Simulation summary

ZrTiN2 (P-6m2) by rSCAN (remark: doubtful) -> mean Fermi velocity ⟨vF⟩ 4.149 10⁵ m/s
NbTiSiGe (Pmm2) by GGA-PBEsol (remark: doubtful) -> mean Fermi velocity ⟨vF⟩ 4.504 10⁵ m/s
B2 PdCu by DFT-LDA -> mean Fermi velocity ⟨vF⟩ 3.712 10⁵ m/s
BaAu2 (P6/mmm) by r2SCAN+D3(BJ) -> mean Fermi velocity ⟨vF⟩ 7.501 10⁵ m/s
ordered AgCd0.5Mg0.5 (Pmm2), in the Ag2CdTl lattice by GGA-PBE (remark: doubtful) -> mean Fermi velocity ⟨vF⟩ 9.726 10⁵ m/s
Zr3Sc (Pm-3m) by GGA-PBE -> mean Fermi velocity ⟨vF⟩ 3.210 10⁵ m/s, isotropic shear modulus μ (Hill approximation) 35.26 GPa, aggregate Young's modulus Y (VRH) 92.40 GPa, c11 111.7 GPa, c12 65.89 GPa, c44 47.08 GPa
L12 LuAl3 (Pm-3m), +2% biaxial strain in the (001) plane by GGA-PBEsol (remark: doubtful) -> mean Fermi velocity ⟨vF⟩ 6.833 10⁵ m/s
BaGe (barium monogermanide) (Cmcm) by GGA-PBE (remark: doubtful) -> mean Fermi velocity ⟨vF⟩ 3.604 10⁵ m/s
L12 Cu3Pd (Pm-3m) by GGA-PBE (remark: doubtful) -> mean Fermi velocity ⟨vF⟩ 6.286 10⁵ m/s
CuMo3 (R-3m) by LDA (VWN) (remark: doubtful) -> mean Fermi velocity ⟨vF⟩ 4.151 10⁵ m/s
In2NP (P-6m2) by DFT-LDA -> mean Fermi velocity ⟨vF⟩ 2.477 10⁵ m/s
CuIn (R-3m) by revPBE (remark: doubtful) -> mean Fermi velocity ⟨vF⟩ 10.55 10⁵ m/s
NiCu (Pm-3m) by DFT-LDA -> mean Fermi velocity ⟨vF⟩ 2.177 10⁵ m/s, largest single-site spin moment (m_max) 0.001 μB
NbVP2 (Imm2) by GGA-PBEsol -> mean Fermi velocity ⟨vF⟩ 2.486 10⁵ m/s
NaCl-type silver monofluoride, +1% isotropic strain within the (110) plane by AM05 -> mean Fermi velocity ⟨vF⟩ 2.152 10⁵ m/s, strain energy -0.237 meV atom⁻¹, mean in-plane normal stress in the tension-positive convention -0.348 GPa
PdAu (R-3m), +1.2% strain applied along the [1-100] axis by GGA-PBE -> mean Fermi velocity ⟨vF⟩ 4.903 10⁵ m/s, strain energy 0.718 meV atom⁻¹, applied uniaxial stress (σ > 0 for tension) 1.141 GPa
hexagonal close-packed titanium by GGA-PBE (remark: doubtful) -> mean Fermi velocity ⟨vF⟩ 2.549 10⁵ m/s
ordered MnS0.5Te0.5 (P-6m2), sheared by +3.6% between the [11-20] and [0001] axes by DFT-LDA -> mean Fermi velocity ⟨vF⟩ 2.918 10⁵ m/s, largest single-site spin moment (m_max) 3.757 μB
ordered Si0.5Ge0.5 (P63/mmc) by GGA-PBEsol -> mean Fermi velocity ⟨vF⟩ 11.60 10⁵ m/s
hcp cobalt metal (P63/mmc) by WC (remark: doubtful) -> mean Fermi velocity ⟨vF⟩ 3.468 10⁵ m/s
NiAg (P4/mmm) by RPBE -> mean Fermi velocity ⟨vF⟩ 2.646 10⁵ m/s, largest single-site spin moment (m_max) 0.346 μB
L12 TiPt3 (Pm-3m) by optB88-vdW -> mean Fermi velocity ⟨vF⟩ 2.768 10⁵ m/s
GdPd3 (Pm-3m), -0.8% isotropic strain within the (110) plane by r²SCAN -> mean Fermi velocity ⟨vF⟩ 5.746 10⁵ m/s, largest single-site spin moment (m_max) 6.820 μB
TiCoCu2 (Pmmm) by GGA-PBE -> mean Fermi velocity ⟨vF⟩ 3.206 10⁵ m/s, spin polarisation near the Fermi level -18.34 %, largest single-site spin moment (m_max) 0.624 μB, orientationally averaged unscreened plasma frequency 4.089 eV, ρ0λ averaged over transport directions 12.65 10⁻¹⁶ Ω m²
InWO2 (R-3m) by r²SCAN (remark: doubtful) -> mean Fermi velocity ⟨vF⟩ 6.826 10⁵ m/s
δ-AuSn (P63/mmc), -4.5% isotropic strain within the (11-20) plane by GGA-PBE (remark: doubtful) -> mean Fermi velocity ⟨vF⟩ 10.03 10⁵ m/s
ThPb (R-3m) by BLYP -> mean Fermi velocity ⟨vF⟩ 4.442 10⁵ m/s, structural energy difference relative to the I41/amd form 44.90 meV atom⁻¹
simple cubic elemental tin by GGA-PBEsol -> mean Fermi velocity ⟨vF⟩ 13.52 10⁵ m/s
beta-brass (CuZn) (Pm-3m) by GGA-PBEsol (remark: doubtful) -> mean Fermi velocity ⟨vF⟩ 12.82 10⁵ m/s
Fe3Ni (Fm-3m), at 6 GPa by GGA-PBEsol -> mean Fermi velocity ⟨vF⟩ 1.939 10⁵ m/s, spin polarisation near the Fermi level -60.03 %, largest single-site spin moment (m_max) 2.592 μB
Ag2Pb (Fm-3m) by RPBE -> mean Fermi velocity ⟨vF⟩ 10.46 10⁵ m/s
TiReFeIr (P4mm) by DFT-LDA -> mean Fermi velocity ⟨vF⟩ 2.347 10⁵ m/s, largest single-site spin moment (m_max) 0.961 μB